A (023) slab of Zr3O3N2 (Cmcm) was studied in r2SCAN+rVV10, where its surface energy equals 1.35 J/m2.

Within r2SCAN+rVV10, a (100) slab of Ti4Tl2O9 (C2/m) is found to have a surface energy of 0.28 J/m2.

A (10-1) slab of Nb4PdSr23O32 (Cm) was studied in r2SCAN (remark: may be polar), where its surface energy equals 0.66 J/m2.

A (0001) slab of Ni3TlS3 (R-3) (no spin) was studied in r2SCAN, where its surface energy equals 0.17 J/m2.

Within r2SCAN+rVV10, the (100) surface of Li2CaGeSe4 (I-42m) is found to have a surface energy of 0.45 J/m2.

Within r2SCAN, a (105) slab of Zn5AgCu4 (P4/mmm) is found to have a surface energy of 1.27 J/m2.

Within r2SCAN+rVV10, a (111) slab of Rb2Te3 (Pnma) is found to have a surface energy of 0.27 J/m2.

Within r2SCAN+rVV10, the (10-10) surface of Hf5NiPb3 (P63/mcm) (no spin) is found to have a surface energy of 1.42 J/m2.

Within r2SCAN+rVV10, a (010) slab of Ca3C3Cl2 (Cmcm) is found to have a surface energy of 0.77 J/m2.

A (021) slab of Al4W (Cm) was studied in r2SCAN, where its surface energy equals 1.56 J/m2.

A (13-41) slab of Ga3O7As (R3m) was studied in r2SCAN, where its surface energy equals 1.44 J/m2.

Within r2SCAN, the (31-3) surface of HfZr2O (C2/c) is found to have a surface energy of 2.09 J/m2.

The (010) surface of ScSi3 (Cmcm) was studied in r2SCAN, where its surface energy equals 1.35 J/m2.

The (30-1) surface of Zn2Ge2AsP3 (C2) was studied in r2SCAN, where its surface energy equals 0.87 J/m2.

A (010) slab of CuPdHf4 (Cmmm) was studied in r2SCAN, where its surface energy equals 1.84 J/m2.

The (110) surface of RhPt3 (I4/mmm) was studied in r2SCAN, where its surface energy equals 2.10 J/m2.

A (311) slab of AlCo4Zr (F-43m) was studied in r2SCAN, where its surface energy equals 2.27 J/m2.

Within r2SCAN+rVV10, a (211) slab of AlInZnS4 (I-4) is found to have a surface energy of 0.79 J/m2.

Within r2SCAN, a (011) slab of wurtz-kesterite SnZnLi2S4 is found to have a surface energy of 0.38 J/m2.

Within r2SCAN, the (30-31) surface of La3AgSiS7 (P63) (remark: perhaps lowered by a distortion) is found to have a surface energy of 0.69 J/m2.

A (001) slab of Al12Li (I4/mmm) was studied in r2SCAN, where its surface energy equals 0.79 J/m2.

Within r2SCAN+rVV10, the (001) surface of NbV3C2 (Imma) is found to have a surface energy of 3.32 J/m2.

A (111) slab of Co2FeMn (Fm-3m) was studied in r2SCAN, where its surface energy equals 2.79 J/m2.

Within r2SCAN, a (110) slab of W2V2TaSi10 (I4/mmm) is found to have a surface energy of 2.27 J/m2.